Computed values

We ran r²SCAN on SnLaF5 (C2/c, #15) and found that its electron DOS mass m_de is 3.0 m₀, its conduction band effective density of states N_c at 300 K is 1.3e+20 cm⁻³, its spacing of the two lowest CBs is 0.32 eV, its effective mass of holes is 2.2 m₀, its valence-band density-of-states effective mass is 2.2 m₀ and its effective density of states in the valence band at 300 K is 8.3e+19 cm⁻³.